With PBEsol, we obtain for the band of the antisymmetric Si-N stretch of NH bonded to two Si (one mode per cell) on β-Si3N4(0001) with 6.0 OH and 6.0 NH per nm² (1.5 nm² cell) (remark: not checked against measurements; less sure, as it couples to atoms that were held) an infrared intensity (per cell, field normal to the surface) of 13 km/mol.
Calculations on the band of the O-H stretch of hydrogen-bonded OH bonded to Si (one mode per cell) at the reacting site before the step O-H* + Si(nPr)(OMe)3 → O-Si(nPr)(OMe)2* + MeOH on amorphous SiO2 with 4.1 OH per nm² (1.5 nm² cell) with PBEsol (remark: not checked against measurements; one small patch, and a learned potential made the glass) yield an infrared intensity (per cell, field normal to the surface) of 12 km/mol.
With PBEsol, we obtain for the band of the scissor of SiH2 bonded to C and Si (one mode per cell) at the reacting site before the step SiH2CH3* → SiH* + CH4(g) (at two bonded surface atoms (Si-SiH2CH3 and Si-H)) on otherwise H-covered Si(110) (1.3 nm² cell) (remark: not checked against measurements; rough, from few k-points) an infrared intensity (per cell, summed over both in-plane directions) of 110 km/mol.
Calculations on the band of the skeletal bend at N bonded to two C, Hf and Ru (the lower in wavenumber of 2 such; one mode per cell) at the reacting site after the step Hf(NMe2)4 → Hf(NMe2)3* + NMe2* on bare Ru(0001) (1.0 nm² cell) with PBEsol (remark: not checked against measurements; the product may have lower forms) yield an infrared intensity (per cell, field normal to the surface) of 0.2 km/mol.